Computed values

| compound | case | theory | remark | core-level Ga 2p3/2 binding energy (from the vacuum level of the adsorbate-free surface, calibrated to one measured line) [eV] |
|---|---|---|---|---|
| amorphous InGaZnO4 surface at a coverage of 6.9 OH per nm² | surface Ga atom (bonded to H and 3 O; 1.0 Å below the adsorbate-free surface's top heavy atom) beside reacted B2H6 (split into B2H5 (on O) and H (on Ga)), 0.86 nm⁻² coverage | PBEsol ΔSCF on r2SCAN+rVV10 geometries | its lab check passed, but had no case like this; one small patch, and a learned potential made the glass; the surface is metastable, as it has a lower form; its calibration, in a metal, may not carry over; other products may be lower | 1121.78 |